Calculated properties

Co2NiCu4 [P1]; MACE-MPA-0 (machine-learned potential); GH 66.42 GPa; Young's modulus E in the Hill approximation 174.1 GPa; Hill-averaged Poisson ratio 0.311; vL (polycrystal) 5.218 km s⁻¹; vt (polycrystal) 2.733 km s⁻¹; Debye temperature from elastic constants 403.3 K
Ta2MoRe [Fm-3m]; MACE-MPA-0 (machine-learned potential); GH 132.6 GPa; Young's modulus E in the Hill approximation 350.2 GPa; C11 600.0 GPa; C12 186.3 GPa; C44 97.77 GPa; Hill-averaged Poisson ratio 0.320
AuNiS2 [C2/c]; MACE-MPA-0 (machine-learned potential); GH 23.05 GPa; Young's modulus E in the Hill approximation 62.53 GPa; Hill-averaged Poisson ratio 0.357; vL (polycrystal) 3.705 km s⁻¹; vt (polycrystal) 1.749 km s⁻¹; Debye temperature from elastic constants 225.2 K
Mn4Fe2GaGe [Pmmm]; PET-OMat-S (machine-learned potential) (remark: doubtful: it relaxed to a cell whose proportions differ from the given one's by over 8%); GH 60.75 GPa; Young's modulus E in the Hill approximation 160.1 GPa; Hill-averaged Poisson ratio 0.317; vL (polycrystal) 5.284 km s⁻¹; vt (polycrystal) 2.733 km s⁻¹; Debye temperature from elastic constants 396.9 K
Sr3NiN2O [P4/mmm]; SevenNet-l3i5 (machine-learned potential) (remark: not the ground state); GH 37.35 GPa; Young's modulus E in the Hill approximation 95.43 GPa; C11 115.7 GPa; C12 45.93 GPa; C13 39.89 GPa; C33 166.0 GPa
V2Al [Fmmm]; PET-OMat-S (machine-learned potential); GH 45.19 GPa; Young's modulus E in the Hill approximation 123.2 GPa; ΔE relative to I4/mmm 50.44 meV per atom; Hill-averaged Poisson ratio 0.364; vL (polycrystal) 6.450 km s⁻¹; vt (polycrystal) 2.984 km s⁻¹
SrY4S5 [R-3m]; PET-OMat-S (machine-learned potential); GH 38.09 GPa; Young's modulus E in the Hill approximation 98.48 GPa; C11 126.5 GPa; C12 47.19 GPa; C13 62.94 GPa; C33 113.8 GPa
Zr2Ti3Cr [R-3m]; PET-OMat-S (machine-learned potential); GH 19.76 GPa; Young's modulus E in the Hill approximation 55.60 GPa; C11 130.7 GPa; C12 67.89 GPa; C13 89.98 GPa; C33 149.9 GPa
LiAs3O8 [C2/m]; MACE-MPA-0 (machine-learned potential); GH 32.92 GPa; Young's modulus E in the Hill approximation 79.90 GPa; Hill-averaged Poisson ratio 0.213; vL (polycrystal) 4.760 km s⁻¹; vt (polycrystal) 2.873 km s⁻¹; Debye temperature from elastic constants 407.7 K
In4AlP2Sb3 [C2]; PET-OMAD-S (machine-learned potential); GH 23.77 GPa; Young's modulus E in the Hill approximation 61.82 GPa; Hill-averaged Poisson ratio 0.300; HV (empirical estimate) 3.590 GPa; vL (polycrystal) 4.007 km s⁻¹; vt (polycrystal) 2.141 km s⁻¹
GaAlPSb [P3m1]; DFT-PBEsol; GH 32.44 GPa; Young's modulus E in the Hill approximation 82.93 GPa; C11 103.9 GPa; C12 43.15 GPa; C13 31.55 GPa; C33 143.1 GPa
W2CrMn [Fm-3m], on the lattice of Nb2CrMn; SevenNet-l3i5 (machine-learned potential); GH 46.64 GPa; Young's modulus E in the Hill approximation 124.6 GPa; C11 143.0 GPa; C12 117.7 GPa; C44 102.5 GPa; Hill-averaged Poisson ratio 0.335